1. gallium-doped Si–5% Ge alloy grown at 900 °C with a dopant concentration of 10^20.41 cm⁻³: r²SCAN log10 of the free hole concentration p in cm⁻³ 20.41, E_A − E_V 0.0382 eV, decimal logarithm of the compensation charge density in cm⁻³ 13.82
2. lithium-doped ZnTe with a dopant concentration of 10^19.4 cm⁻³, grown at 800 °C and anion share 1: HSE (33% exact exchange) defect energies in mass action log10 of the free hole concentration p in cm⁻³ 19.21, decimal logarithm of the compensation charge density in cm⁻³ 18.32